DFT results

Compound & Space group & Theory & K$_0$ [GPa] & observed \\
\hline
Ga4PAs2Sb & Cm & DFT (PBEsol) & 65 & - \\
BaCaTiO$_4$ & I4mm & rigid-ion Morse (force field) & 107 & - \\
Sn6BiAs3 & R-3m & PET-OMat-S (machine-learned potential) & 34 & - \\
Mo$_2$Ru$_2$CAs$_3$ & P3m1 & PET-MAD-S 1.6 (machine-learned potential) & 167 & - \\
GeTi$_3$O$_8$ & C2/m & DFT (r2SCAN) & 239 & - \\
rock-salt hafnium nitride & Fm$\bar{3}$m & DFT (LDA) & 310 & bulk modulus 260 GPa \\
WS2 & P-3m1 & PBE+D3(BJ) & 58 & WS2 (P63/mmc): bulk modulus 61 GPa \\
ZnPdO$_2$ & Pmna & DFT (PBE) & 141 & - \\
LuAl$_2$GaO$_6$ & R3 & SevenNet-l3i5 (machine-learned potential) & 184 & - \\
BaCaTi$_2$O$_6$ & Fm$\bar{3}$m & MACE-MPA-0 (machine-learned potential) & 179 & - \\
Fe$_2$CoNi & P4/mmm & EAM (force field) & 141 & - \\
Ca2Ge & Fm-3m & DFT (PBEsol) & 37 & - \\
Zr$_6$PtZn & Pm$\bar{3}$ & SevenNet-0 (machine-learned potential) & 101 & - \\
ordered ZnTe$_{0.25}$Se$_{0.75}$ & P$\bar{4}$3m & MACE-MPA-0 (machine-learned potential) & 53 & - \\
CdBe4Se5 & I-4m2 & DFT (PBE) & 68 & - \\
ordered Mg$_{0.5}$Zn$_{0.5}$O & R3m & DFT (PBEsol) & 131 & - \\